{"formula": "Hf1 Se1 Te1", "case": "atomically thin sheet, two layers, turned 180°, Te over Te", "xc": "r²SCAN", "DOS within ~0.2 eV of EF [states/eV per atom]": 0.141}
{"formula": "Se2 Ta1", "case": "atomically thin sheet, two layers, parallel, Se over a hollow", "xc": "LDA", "DOS within ~0.2 eV of EF [states/eV per atom]": 0.800}
{"formula": "ZrTe2", "case": "sheet", "xc": "PBE+D3(BJ)", "DOS within ~0.2 eV of EF [states/eV per atom]": 0.338}
{"formula": "Ir1 O2", "case": "atomically thin sheet, two layers, turned 180°, O over a deeper O", "xc": "PBEsol", "DOS within ~0.2 eV of EF [states/eV per atom]": 0.856}